DFT results

Rh(CH2CHCH2)3 + CH3CH2OH → Rh(CH2CHCH2)2(CH3CH2O) + CH3CHCH2 (gas-phase protonolysis) was studied in ωB97X-D3(BJ), where its r(Rh–O) for the bond formed in the first product equals 2.00 Å, its Mayer bond order of the new Rh-O bond in the first product equals 0.63, its Hirshfeld partial charge on the Rh atom of the first product equals 0.44 e, its length of the newly formed H–C bond in the second product equals 1.10 Å and its MBO(H–C) for the new bond in the second product equals 0.96. Within ωB97X-D3(BJ), the gas-phase ligand exchange Rh(hfac)(CO)2 + SiH3N(CH3)2 → Rh(N(CH3)2)(CO)2 + SiH3OC(CF3)(CHC(CF3)(O)) (hfac: hexafluoroacetylacetonate) is found to have a first reactant's reacting Rh–O bond length of 2.05 Å, a Mayer bond index for the Rh-O bond that reacts in the first reactant of 0.74, a q_Hirshfeld(Rh) in the first reactant of 0.25 e, a length of the reacting Si–N bond in the second reactant of 1.72 Å, a MBO(Si–N) for the reacting bond in the second reactant of 1.11 and a q_Hirshfeld(Si) in reactant 2 of 0.34 e. Within ωB97X-D3(BJ), the transition state of the gas-phase ligand exchange Rh(hfac)(CO)2 + AlCl3 → RhCl(CO)2 + Al(hfac)Cl2 (singlet path, step 2 of 2; hfac: hexafluoroacetylacetonate) is found to have a scissile Rh–O bond distance of 2.29 Å, a rhodium-oxygen bond order from Mayer analysis for the bond that the reaction breaks of 0.07, a scissile Al–Cl bond distance of 2.26 Å, an aluminum-chlorine bond order from Mayer analysis for the bond that the reaction breaks of 0.72, a Rh-Cl bond distance (bond that forms during the reaction) of 2.39 Å and a Mayer bond order for the rhodium–chlorine bond established in the course of the reaction of 0.50. Within ωB97X-D3(BJ), the transition state of the gas-phase ligand exchange Rh(hfac)(CO)2 + Si2H6 → RhH(CO)2 + CF3C(O)CHC(CF3)OSiH2SiH3 (singlet path, step 2 of 2; hfac: hexafluoroacetylacetonate) is found to have a scissile Rh–O bond distance of 2.18 Å, a rhodium-oxygen bond order from Mayer analysis for the bond that the reaction breaks of 0.18, a scissile Si–H bond distance of 3.46 Å, a silicon-hydrogen bond order from Mayer analysis for the bond that the reaction breaks of 0.00, a Rh-H bond distance (bond that forms during the reaction) of 1.55 Å and a Mayer bond order for the rhodium–hydrogen bond established in the course of the reaction of 0.89.